Formula  Space group  Case  Method  Remark  Result  measured
(11-20)-oriented CoAg surface  #166  t_film = 5.4 Å  WC  doubtful: it includes the strain energy of another functional's geometry  surface energy 1.64 J/m2  -
TaWSi2C4  P3m1  neutral Cu interstitial, 32-atom cell, from the pure elements  revPBE  doubtful: it includes the strain energy of another functional's geometry  defect formation energy 2.36 eV  -
(1 0 0)-oriented trirutile MgBi2O6 surface  -  t_film = 7.3 Å  r2SCAN0  -  calculated smallest direct gap 2.974 eV  MgBi2O6 (P42/mnm): band gap = 1.8 eV (approximate, n-type conducting)
AgAlTe2  #166  neutral V_Te center, 52-atom supercell, elemental reference states  PET-OMAD-S (machine-learned potential)  -  defect formation energy 1.53 eV  -